DFT results

We ran RPBE on B interstitial at the (011) twin boundary in MnP-type NiSi (one solute atom per 0.66 nm²) (remark: not checked against measurements) and found that its ground-state-site segregation energy from an interstitial site in bulk NiSi (negative if energetically favourable) is -0.45 eV.